* Ga4Al4TeSe7 in P3m1, #156: HSE06+D3(BJ) bulk modulus 36 GPa
* Nb2Pd3 in Immm, #71, -1.5% uniaxial strain along [010]: WC density of states within about 0.2 eV of the Fermi level 0.724 states/eV per atom